Computed values

Mn4Ni3O12Sr (Im-3) / PBE+U / a-axis length 7.402 Å
InLi3 (Fm-3m) / PBE / a-axis length 6.646 Å / ρ 3.070 g/cm^3 / avg. NN distance r_NN 2.878 Å / shortest In–neighbor distance in the first coordination shell 2.878 Å / distance from indium to the furthest atom in its first coordination sphere 2.878 Å
Hf2Ti2CN3 (R-3m), +3% uniaxial strain along [0001] / PBE / a-axis length 3.128 Å / unit-cell parameter c 31.35 Å / ρ 9.500 g/cm^3 / avg. NN distance r_NN 2.214 Å / shortest Ti–neighbor distance in the first coordination shell 2.162 Å / distance from titanium to the furthest atom in its first coordination sphere 2.216 Å
CrNaO3Rb (Cmcm) / PBE+U / a-axis length 5.915 Å / lattice parameter b 10.97 Å / unit-cell parameter c 5.583 Å